DFT results

an isolated pair of neutral Nb and I atoms, lowest electronic state found, spin-unrestricted
functional: scalar-relativistic r²SCAN
⟨S**2⟩ at r = 2.4 Å: 6.02

sinoite (disilicon dinitride oxide), vanadium substituting for Si
functional: r²SCAN with HSE06 band edges
remark: less sure for a partly filled d or f shell; the host's gap may be too narrow; this method missed its lab check
(+/0) level relative to the valence band maximum: 2.08 eV
(+/0) level's depth below the conduction band minimum: 4.54 eV
(0/−) level relative to the valence band maximum: 3.64 eV
(0/−) level's depth below the conduction band minimum: 2.97 eV

gaseous MgCp2(NH2Me)
functional: PBE0-D3(BJ)
magnitude of the dipole moment: 3.97 D
HOMO level: -5.81 eV
calculated frontier orbital energy gap: 5.29 eV
ZPE correction to the electronic energy: 614.3 kJ/mol
standard-state entropy at 298 K: 492 J/(mol K)
harmonic wavenumber of the most intense infrared absorption: 766 cm-1

shorted thin-film capacitor of wurtzite-structured AlN(0001) with Ni-terminated NiAl(001) as top and bottom electrodes, 8 cation planes thick, CsCl-type NiAl strained to fit the film, abrupt single-domain model
functional: r²SCAN+rVV10
remark: not checked against measurements
minimum in-plane principal strain applied to the electrode to match the film (positive for tension): -6.0 %
major principal strain imposed on the electrode to fit the film (positive in tension): -5.0 %

polar Pca2₁ HfO2 containing Ba on 3.12% of cation sites together with compensating O-site vacancies on 1.56% of O sites, stress-free, one quasi-random Hf31BaO63 cell, uniform polarization reversal with the polar and spacer layers swapping roles
functional: r²SCAN+rVV10
mean distance moved by the anions relative to the cations: 0.535 Å
Z* of an anion averaged over its travel: -1.94 e

In-doped 4H-SiC (P6₃mc, 3.0×10²¹ cm⁻³, 6.25% of Si sites substituted), periodic array of neutral dopants, site beside 4 C (hexagonal), at the undoped r2SCAN lattice, site symmetry 3m, no spin-orbit coupling
functional: TASK on r²SCAN geometries
remark: not checked against measurements; another form is close in energy, and other methods may prefer it; its carriers are neither clearly free nor bound
spin magnetic moment per dopant atom: 0.57 Bohr magnetons
local magnetic moment of In: 0.07 Bohr magnetons
mag. moment on the atoms bonded to In: 0.30 Bohr magnetons

a single Mo adatom on Cu(111) with W in a quarter of its top layer
functional: PBEsol
remark: functionals disagree on its spin; the added element's arrangement is assumed
nearest-neighbour distance to Cu at the saddle point for the most facile hop: 2.28 Å
vertical distance above the clean surface's outermost atom at the saddle of the minimum-barrier hop: 1.45 Å
atoms-in-molecules (AIM) charge at the saddle point of the minimum-barrier hop: 0.24 e
absolute Hirshfeld spin moment of the adatom at the saddle point of the easiest hop: 0.00 Bohr magnetons

gaseous RhF5 in the saturated vapor over solid Rh4F20, molecular crystal, space group P21/c, 2 formula units per primitive cell
functional: r²SCAN+rVV10//rev-vdW-DF2
remark: the same calculation in rev-vdW-DF2 missed its lab check on differences between like compounds; melting and decomposition are ignored; the crystal's vibrations may need more k-points; a free molecule has an imaginary mode; a free molecule's electronic state is unsure
mol. frac. at temp. where VP is 1 Torr: 3.7e-05

TiN(100) surface, no adsorbates or surface termination groups, reaction ZnEt2 → ZnEt* + Et* (dissociative adsorption), 1.16 nm² cell
functional: r²SCAN+rVV10
Bader charge on the reacting Zn atom in the transition state: 0.33 e
Bader charge on the reacting C atom in the transition state: -0.38 e

ordered Hf0.5Zr0.5O2 (Pc, #7), point defect Fe_Hf, an ordered alloy, in its lowest form at each charge
functional: r²SCAN
remark: not checked against measurements
relaxation volume in charge state -1 with the Fermi level at the valence band maximum: -0.7 Å^3
relaxation volume ΔV_rel of the -1 charge state, Fermi energy at the conduction band edge: -2.8 Å^3

magnesium oxide (MgO) (Fm-3m, #225), point defect P_O, charge -1, no free-carrier scattering, 1e20 defects/cm³, 300 K, relaxation-time approximation
functional: HSE06 (partly with r²SCAN force constants) + T-matrix and Boltzmann transport
remark: the same calculation in r2SCAN missed its lab check on dopants that give free carriers; the defect's scattering is probably a little low
phonon frequency at 50% cumulative lattice thermal conductivity: 4.9 THz
MFP at the 50% point of the phonon thermal conductivity accumulation function: 38 nm

β-ZrF4(100) surface, reaction Zr(OCH3)4* → Zr vacancy + Zr(OCH3)4(g) at a top Zr atom (originally bonded to 6 F), 1.54 nm² cell
functional: RPBE//r²SCAN+rVV10
remark: not checked against measurements; a state may be metastable
etch product desorption energy: 0.29 eV

Ir3Si (I4/mcm, #140), r2SCAN structure
functional: r²SCAN with spin–orbit coupling + Boltzmann transport with a constant mean free path
remark: the same calculation in r2SCAN missed its lab check; the mean Hall coefficient's sign depends on the scattering that is assumed
weak-field ordinary Hall coefficient at 295 K with the magnetic field along the a axis: 1.56 ×10⁻¹⁰ m³/C
normal Hall coefficient at 295 K in a weak magnetic field parallel to c (negative for n-type conduction): 3.43 ×10⁻¹⁰ m³/C
low-field ordinary Hall constant at 295 K, averaged over field directions (positive if hole-like): 2.18 ×10⁻¹⁰ m³/C

SiMe3F adsorbed on bare Rh(111), coverage 1.01 per nm², intact
functional: r²SCAN+rVV10
adsorbate charge state from Bader charge analysis (net charge, electron gain negative): -0.03 e
Φ(with adsorbate) − Φ(without adsorbate): -0.96 eV

amorphous SiO2, one Xe atom, at one cell's bottleneck, in a ring of 8 Si and 8 O atoms, centred 2.06 Å from the nearest atom of the undisturbed glass, closest contact Xe to O 2.79 Å
functional: rev-vdW-DF2 on r²SCAN+rVV10 geometries
remark: not checked against measurements; a learned potential made the glass
permeation energy barrier ΔE_perm (top of the easiest pathway through the glass, with the free gas as zero): 2.51 eV
overall diffusion barrier along the optimal minimum-energy path (MEP) through the glass, referenced to the lowest-energy site: 2.73 eV

clean (2 × 1) Si(001) surface, band of the Si-Si stretch of SiH2 bonded to C and Si (mixed with the motion of the slab's own bonds; one mode per cell) at the reacting site after the step SiH3CH3(g) → SiH2CH3* + H* (at the two atoms of one dimer (bare Si and bare Si)), 2.4 nm² cell
functional: PBEsol
remark: the product may have lower forms
harmonic frequency: 451 cm-1